DFT results

At the r2SCAN shifted to the HSE06 gap + SOC level, Pt1 Sb2 Sr3 [Pnma] shows a calculated onset above band gap of 0.15 eV, an onset of direct absorption at 10 per μm of 1.39 eV, a direct absorption at 589 nm of 27 per μm and an efficiency of an ideal solar cell 0.5 μm thick by direct absorption of 9.5 %. According to r²SCAN, KCoMnS3 [P21/m] has a mean Bader charge (K) of 0.83 e, a mean Bader charge (Co) of 0.82 e, a mean Bader charge (Mn) of 1.31 e and a mean Bader charge (S) of -0.99 e. At the r²SCAN level, Cu1 Ir1 Zr2 [Pmc2_1] shows a nearest neighbours (Ir–Cu) of 2.71 Å and a nearest neighbours (Zr–Ir) of 2.71 Å. According to r2SCAN+U, Cd1 Mn2 O6 Sn1 [R3] has an electron density of states mass of 3.2 m_e, an effective density of conduction states at 300 K of 1.5e+20 per cm³, a distance to the next conduction band of its spin of 0.56 eV, a distance to the conduction bottom of the other spin of 0.96 eV, a hole mass of 1.1 m_e and a hole density of states mass of 2.1 m_e.